{"formula": "SiO2(101) (α-cristobalite, single SiOH: 4.9 nm⁻²)", "case": "C atom (in C10H10LaO3; bonded to H, 2 C and La; C-C 1.42 to 1.51 Å, C-La 2.68 Å) of the adsorbed product of the step O-La(C5H5)2* + O3 → O-La(C5H5)(C5H5O3)* (earlier: LaCp3 binds at O-H and loses Cp as CpH), surface coverage 0.61 nm⁻²", "xc": "r2SCAN ΔSCF on r2SCAN+rVV10 geometries", "remark": "not checked against measurements; the product may have lower forms", "core-level C 1s binding-energy shift (relative to C bonded to H, 2 C and La in gaseous LaCp3) [eV]": -1.12, "initial-state part of the C 1s shift (relative to C bonded to H, 2 C and La in gaseous LaCp3) [eV]": -0.42, "final-state (screening) part of the C 1s shift (relative to C bonded to H, 2 C and La in gaseous LaCp3) [eV]": -0.70}